DFT results

[PET-OMat-S (machine-learned potential)] HfTiMnNi (P4mm): volume per atom = 14.6 Å³/atom
[SevenNet-l3i5 (machine-learned potential)] CuS3Y2 (P-3m1, no. 164) (remark: doubtful: the cell is unstable against strain in DFT): single-crystal elastic constant C11 = 60.79 GPa, single-crystal elastic constant C12 = 100.2 GPa, single-crystal elastic constant C13 = 61.85 GPa, single-crystal elastic constant C33 = 113.9 GPa, single-crystal elastic constant C44 = -56.98 GPa